Compound; Space group; System; Method; Density of states within about 0.2 eV of the Fermi energy [states/eV per atom]
Mo3Ru; P2_1/m, No. 11; 3 GPa; SCAN; 0.819
Au3CeLi2; P4/mmm, No. 123; -; PBEsol+SOC; 1.065